Simulation summary

[r2SCAN meta-GGA] MoNi4Rh (No. 12): net magnetization = 0.29 T, spin polarisation at the Fermi level = -3 %
[r2SCAN+rVV10] La5Bi4As (No. 139): electric field gradient (EFG) Vzz at arsenic nuclei = -4.05 ×10²¹ V/m², EFG asymmetry parameter η at the As site = 0.00, As quadrupolar coupling constant CQ (absolute value) = 30.5 MHz, highest pure quadrupole resonance frequency of arsenic = 15.2 MHz
[r2SCAN meta-GGA] LiCu5F12 (Cmmm): ΔHf = -1.9 eV per atom
[r2SCAN+rVV10] TlPb2BrCl4 (C2/m): hole effective mass along b = 0.93 m₀, hole effective mass at 5° from the a axis = 1.1 m₀, hole effective mass mh* at 5° from the (001) normal = 3.5 m₀
[r2SCAN meta-GGA] LaBi2F11 (No. 72): La 5d orbital occupancy per atom = 0.8, occupied La 5d band centre relative to EF = -3.85 eV, La 4f orbital occupancy per atom = 0.2, occupied La 4f band centre relative to EF = -3.15 eV, Bi 6s orbital occupancy per atom = 1.4, occupied Bi 6s band centre relative to EF = -8.11 eV
[r2SCAN meta-GGA] Cu8Au4Ge (No. 25): Cu 3d orbital occupancy per atom = 9.8, occupied Cu 3d band centre relative to EF = -2.84 eV, Au 5d orbital occupancy per atom = 9.7, occupied Au 5d band centre relative to EF = -4.88 eV, Ge 4s orbital occupancy per atom = 1.7, occupied Ge 4s band centre relative to EF = -8.42 eV
[r2SCAN+rVV10 shifted to the HSE06 gap] NaTl2US4 (No. 10): n(0) = 2.66, high-frequency dielectric constant = 7.09, refractive index at 589 nm = 2.96, optical anisotropy Δn in the long-wavelength limit = 0.367, birefringence at a wavelength of 589 nm = 0.529, optical absorption edge at 1 μm⁻¹ (direct transitions only) = 1.92 eV
[r2SCAN+U] Sr3Fe2GaO9 (No. 164): interband contribution to ε2 at 0.5 eV = 30, interband contribution to ε2 at 0.75 eV = 16, interband contribution to ε2 at 1 eV = 9.5, interband contribution to ε2 at 1.25 eV = 7.4, interband contribution to ε2 at 1.5 eV = 6.8, interband contribution to ε2 at 2 eV = 4.3
[r2SCAN meta-GGA] B2 ScAl (Pm-3m): R(450 nm) = 55 %, R(550 nm) = 61 %, R(633 nm) = 62 %, R(650 nm) = 61 %
[r2SCAN+rVV10] K2ThSnS4 (P2/m): shortest Th–S distance = 2.75 Å, shortest Sn–S distance = 2.92 Å, shortest K–S distance = 3.14 Å
[r2SCAN meta-GGA] Ag6ZnAl3 (P21/m): calculated energy gap = 0.0 eV
[r2SCAN meta-GGA] SmTl (No. 221): real part of the dielectric constant at a wavelength of 633 nm = -6.3, ε2 at 633 nm = 26
[r2SCAN+rVV10] C2H6BaN8O4 (No. 15): rate of change of the band gap with pressure = -40.4 meV/GPa, calculated dE_g/d ln V = 1.46 eV, calculated volume deformation potential of the minimum direct band gap = 1.57 eV, bulk modulus = 36.1 GPa
[r2SCAN meta-GGA] MgHfPt (No. 129): Fermi-level DOS projected onto Hf 5d orbitals (per eV per Hf atom) = 0.96, Fermi-level DOS projected onto Pt 5d orbitals (per eV per Pt atom) = 0.15
[r2SCAN meta-GGA] Zr4Ni2Al5 (No. 10): mean Bader atomic volume of zirconium = 15.5 Å³, mean Bader atomic volume of nickel = 17.9 Å³, mean Bader atomic volume of aluminum = 19.4 Å³
[r2SCAN meta-GGA] SrPdPt3B (No. 191): average partial charge on strontium by Bader partitioning = 1.44 e, average partial charge on palladium by Bader partitioning = -0.23 e, average partial charge on platinum by Bader partitioning = -0.52 e, average partial charge on boron by Bader partitioning = 0.35 e